amorphous HfO2 surface with 6.7 OH groups per nm², band of the bend of OH bonded to two Hf (the 2nd highest in wavenumber of 7 such; one mode per cell) at the reacting site after the step O-HfCl3* + H2O → O-HfCl2(OH)* + HCl (earlier: HfCl4 binds at O-H and loses Cl as HCl), computational cell 1.2 nm² in area by DFT-PBEsol (remark: not checked against measurements; one small patch, and a learned potential made the glass; the product may have lower forms) -> surface-normal component of the infrared intensity per cell 0.1 km/mol
Li/Ti co-doped rocksalt AlN with 8.33% Li and 16.7% Ti on the cation sites, 0 GPa, Al36Ti8Li4N48 quasirandom supercell, single configuration by r2SCAN+rVV10 -> effective CN of Al 5.9, average length of bonds to Al 2.024 Å, effective CN of Li 5.9, average length of bonds to Li 2.128 Å, effective CN of Ti 5.6, average length of bonds to Ti 2.033 Å
atomic N adsorbed on fluorinated rutile GeO2(110) with 5.6 terminal and 5.6 bridging F per nm², coverage 0.93 per nm², reacted: NF (with F from the surface, on Ge) by rev-vdW-DF2//r2SCAN+rVV10 (remark: not checked against measurements; depends on the slab's thickness; other products may be lower) -> ΔE_ads, reactive, from the gas phase (exothermic < 0) -0.84 eV
clean Ge(001)-2×1, band of the wag of AsH2 bonded to Ge (one mode per cell) at the reacting site after the step AsH3(g) → AsH2* + H* (at the two atoms of one dimer (bare Ge and bare Ge)), 2.6 nm² cell by rev-vdW-DF2 (remark: not checked against measurements; the product may have lower forms) -> surface-normal component of the infrared intensity per cell 4.0 km/mol
rutile (titanium dioxide), iridium incorporated on the titanium sublattice, charge +2, spin 3/2, about D2h symmetry, nucleus: O with 3 Ti at 1.93 to 2.00 Å, 4.56 Å from the atom with the most spin, mean of 8 alike by PBEsol on HSE06 geometries -> Fermi contact hyperfine coupling a_iso of ¹⁷O -0.18 MHz, ¹⁷O dipolar hyperfine coupling T (A∥ = a_iso + 2T) -0.49 MHz, net spin within the atom's Voronoi cell 0.008 electrons
ordered Hf0.5Zr0.5O2 (space group Pc), yttrium incorporated on the hafnium sublattice paired with tungsten incorporated on the hafnium sublattice, atomically ordered alloy, global-minimum geometry for each charge state q by DD-r2SCAN (remark: not checked against measurements) -> (0/+) thermodynamic transition level above the valence band edge 3.55 eV, rate of change with pressure of ET − EV for the (+1/0) level 3 meV/GPa, pressure coefficient of EC − ε(+1/0) 10 meV/GPa
(101) surface of α-cristobalite SiO2 with 4.9 Q³ silanols/nm², band of the rock of CH3 bonded to N (the 3rd highest in wavenumber of 4 such; 2 modes per cell) at the reacting site after the step Hf-O-H* + SiH(NMe2)3 → Hf-O-SiH(NMe2)2* + HNMe2 (earlier: HfCl4 binds at O-H and loses Cl as HCl, then H2O replaces the grafted group's Cl with OH, releasing HCl (three times)), computational cell 1.6 nm² in area by r2SCAN+rVV10 (remark: not checked against measurements; the product may have lower forms) -> surface-normal component of the infrared intensity per cell 0.0 km/mol
the aqueous cleavage of the Ge-O bond of GeH2(GeH3)-OH (a cluster model of germanium) by water, 3 further explicit waters, in pure water, associative path by PBE0-D3(BJ)/SMD//B3LYP-D4 (remark: this method missed its lab check; the change with temperature is unreliable) -> log10 k (Eyring, per bond, k in s⁻¹, 80 °C, pure water) -2.8, log10 k (Eyring, per bond, k in s⁻¹, 160 °C, pure water) -1.3